Crystal, Space group, Case, Theory, Result
SrSnS2, No. 38, -, rVV10, lowest optical phonon frequency at Γ (imaginary shown as negative) -76.72 cm-1
NaBrF6, No. 166, -, LDA (VWN), hole effective mass (harmonic mean over directions) 1.610 m_e
MoRh6Ga, No. 123, -, PBEsol, formation energy per atom -0.3 eV/atom
MgZnHg2Te4, No. 121, ε_biax = +2% in the (001) plane, MACE-MPA-0 (machine-learned potential), cell volume per atom 35 Å^3/atom
AlCrRh4Ga2, No. 123, under an applied pressure of 3 GPa, PBEsol+DMFT, largest long-lived d-shell local moment in the paramagnetic state 3.460 μB; largest instantaneous d-shell magnetic moment 3.689 μB
Hf5Mn4Cu, No. 123, -, PBEsol+DMFT, largest long-lived d-shell local moment in the paramagnetic state 0.780 μB; largest instantaneous d-shell magnetic moment 2.035 μB; quasiparticle mass enhancement 1.462
ZrTi2NiSi4, No. 6, ε_biax = -3.6% in the (001) plane, PET-OMat-S (machine-learned potential), E(ε) − E(0) 24.91 meV per atom; half-trace of the in-plane stress tensor (compression negative) -7.310 GPa
Tl2CuCl2Br2, No. 139, ε_biax = +1% in the (110) plane, PBEsol, DOS within ~0.2 eV of EF 0.473 states/eV per atom; E(ε) − E(0) 0.813 meV per atom; half-trace of the in-plane stress tensor (compression negative) 0.565 GPa